Computed values

Formula & Case & Functional & Remark & C character of the CBM [%] & Ec(minority spin) − Ec(majority spin) [eV] \\
\hline
carbon-doped InP (F-43m) with a dopant concentration of 6.1×10²⁰ atoms/cm³ (3.12% of the indium replaced) & periodic array of neutral dopants, at the undoped r2SCAN+rVV10 lattice, site symmetry 3m, no spin-orbit coupling & TASK on r2SCAN geometries & not checked against measurements; another form is close in energy, and other methods may prefer it & 7.3 & 0.145 \\